Computed values

Experiment gives NaCl (Fm-3m) at ambient pressure a band gap of 9.0 eV (approximate, optical absorption). According to HSE06@PBE, halite (NaCl) (external pressure of 6 GPa) has a calculated band gap of 7.24 eV.